First-principles data

When ScU3Re8 (P3m1) is calculated with GGA-PBEsol, the volume per atom is 17 A^3/atom.
We ran GGA-PBEsol on ZrTiAg8 (C2/m) (remark: doubtful: it relaxed to a cell whose proportions differ from the given one's by over 8%) and found that its bulk elastic modulus is 123 GPa.
When the point defect O_i^{0} in CaLa2Mg (No. 99) (32 atoms per supercell) is calculated with r²SCAN, the density of states within about 0.4 eV of the Fermi energy is 1.108 states/eV per atom.
We ran HSE on HfMgMnSe4 (No. 74) and found that its max. atomic spin moment m_s is 4.515 μ_B.
When the point defect V_Rh^{0} (5-fold site) in Ge4Rh6Zr (No. 187) (33 atoms per supercell) is calculated with vdW-DF2, the density of states within about 0.4 eV of the Fermi energy is 0.477 states/eV per atom.
When ordered Ag2CdSiSe0.5S0.5Te3 (No. 1) is calculated with GGA-PBEsol, the volume per atom is 29 A^3/atom.
When a neutral Si vacancy (next to 4 Si) in a sheet of Si2Se (24-atom cell) is calculated with optPBE-vdW (remark: doubtful), the VBM depth below vacuum is 5.2 eV.
When a neutral Ga vacancy in TiFe2Ga (Fm-3m) (32-atom cell) is calculated with r²SCAN (remark: doubtful), the density of states within about 0.4 eV of the Fermi energy is 0.671 states/eV per atom and the spin polarization ratio near the Fermi energy is -5.28 %.
When Ca5S6Sr (No. 12) is calculated with r²SCAN+D3(BJ)-ATM, the enthalpy of formation is -2.6 eV per atom.
When the point defect V_In^{0} in Ag3InMg4 (No. 123) (relative to the pure elements, supercell of 64 atoms) is calculated with r²SCAN, the formation energy E_f is 0.5 eV.
When CrMn2Rh12W (No. 139) is calculated with r²SCAN, the enthalpy of formation is -0.2 eV per atom.
We ran r²SCAN+D3(BJ) on a neutral Cu vacancy (site 2 of 3) in Pd3Cu5 (Cmmm) (32-atom cell, Cu-rich) (remark: doubtful: it includes the strain energy of another functional's geometry) and found that its formation energy E_f is 1.5 eV.
When S3ScZr (No. 188) is calculated with LDA (remark: doubtful: it includes the strain energy of another functional's geometry), the enthalpy of formation is -1.9 eV per atom.
When the (10-11) surface of Sc2Hf3N4 (P-3m1) (10.8 Å film) is calculated with BEEF-vdW, the work function φ is 3.6 eV.
We ran LDA on a two-dimensional (2D) nanosheet of ordered YOBr0.5I0.5 (No. 99) (thickness of 2 layers) (remark: doubtful) and found that its CBM effective mass is 0.39 m_0.
We ran MACE-MPA-0 (machine-learned potential) on AgGaSTe (No. 9) and found that its bulk elastic modulus is 44 GPa.
When a neutral Ti-on-Al antisite (next to 6 Al, 3 Nb and 3 Ti) in Ti5NbAl2C4 (P3m1) (48-atom cell, from the pure elements) is calculated with vdW-DF2 (remark: doubtful: it includes the strain energy of another functional's geometry), the formation energy E_f is 1.2 eV.
We ran r²SCAN+SOC on the point defect Pt_Hf in delta-hafnium nitride (1/16 substitution) and found that its density of states within about 0.4 eV of the Fermi energy is 0.282 states/eV per atom.
When Cl substituting for O (next to 3 V) in CaV2O5 (P21/m) (1 in 20) is calculated with DD-RSH-CAM, the theoretical max. energy gap near E_F is 3.031 eV, the theoretical HOMO-LUMO energy gap ΔE_HL is 3.031 eV, the net spin magnetic moment per cell is 1 μ_B and the max. atomic spin moment m_s is 1.510 μ_B.
When the point defect Au_S^{0} (site 3 of 4) in AsAuS4 (No. 2) (relative to the pure elements, supercell of 36 atoms) is calculated with HSE06+D3(BJ) (remark: doubtful: it includes the strain energy of another functional's geometry), the formation energy E_f is 1.6 eV.
We ran MACE-MPA-0 (machine-learned potential) on Nb2Ni (No. 140) and found that its lowest zone-centre optic mode frequency (negative when imaginary) is 109.8 cm^-1.
When CdPb4Te5 (No. 12) is calculated with HSE, the volume per atom is 33 A^3/atom.
We ran HSE on a (010)-oriented surface of Bi2GeSe5Sn (No. 8) (thickness t = 5.8 Å) and found that its conduction band minimum below the vacuum level is 3.3 eV.
When SiGe3S4Se4 (P1) is calculated with N12 (remark: doubtful: it includes the strain energy of another functional's geometry), the enthalpy of formation is -0.4 eV per atom.
When ordered HfS1.5Se0.5 (No. 156) is calculated with HSE06+D3(BJ), the theoretical max. energy gap near E_F is 1.350 eV and the theoretical HOMO-LUMO energy gap ΔE_HL is 1.350 eV.
We ran HSE on a (001)-oriented surface of GeMn4S8 (No. 216) (thickness t = 9.3 Å) and found that its work function φ is 5.4 eV.
We ran r²SCAN on Al3CoSc3Sn2 (No. 157) and found that its density of states within about 0.4 eV of the Fermi energy is 0.418 states/eV per atom.
When the point defect Hg_Ag (5-fold site) in Ag6O8SSi (No. 141) (1/12 substitution) is calculated with AM05, the theoretical max. energy gap near E_F is 0.343 eV and the theoretical HOMO-LUMO energy gap ΔE_HL is 0.000 eV.
When the point defect Sb_Si in IrNiSi (No. 216) (1/8 substitution) is calculated with HSE, the density of states within about 0.4 eV of the Fermi energy is 0.296 states/eV per atom.
When the (11-20) surface of Zn5Se3Te2 (R3m) (8.2 Å film) is calculated with GGA-PBEsol, the VBM depth below vacuum is 5.4 eV.
We ran HSE on a (10-11)-oriented surface of AuNi2Sn4 (No. 166) (thickness t = 3.6 Å) (remark: doubtful) and found that its density of states within about 0.2 eV of the Fermi energy is 0.523 states/eV per atom.
When a neutral Cu interstitial in FrLiPo (P4/nmm) (24-atom cell, from the pure elements) is calculated with HSE (remark: doubtful: it includes the strain energy of another functional's geometry), the formation energy E_f is 3.0 eV.